Simulation summary

When the water-solvated [Cd(C2H3O2)(OH)(H2O)3] complex (octahedral, singlet, ligand bound by 2 carboxyl O; ligand, in any protonation state: acetate) is calculated with B3LYP-D4/C-PCM with 12 explicit outer waters, the dav(Cd–O_carboxyl) is 2.424 angstrom, the ⟨r(Cd–OOH)⟩ is 2.186 angstrom, the ⟨r(Cd–OH2)⟩ is 2.384 angstrom, the nHB donated to outer-shell waters is 7 and the number of H-bonds accepted by the solute from the outer waters is 6.